Q: What does HSE06@PBE give for LiPO3 (space group R-3c)?
A: The theoretical smallest direct gap is 6.249 eV.

Q: What does WC give for RbAgGeF6 (space group P3m1) (using the RbKGeF6 cell parameters)?
A: The theoretical smallest direct gap is 2.932 eV.

Q: What does HSE06 hybrid DFT give for ordered Hg0.25Cd0.75S0.5Se0.5 (space group P3m1) (+2% isotropic strain within the (0001) plane)?
A: The theoretical smallest direct gap is 0.873 eV.

Q: What does HSE06 hybrid DFT give for YScN2 (space group P4/mmm)?
A: The theoretical smallest direct gap is 1.012 eV.